DFT results

## TiSnS₄, atomically thin sheet, ε_biax = +2.4% in plane
PBE results
elastic strain energy: 9.586 meV/atom
mean normal membrane stress (tension positive): 1.760 N/m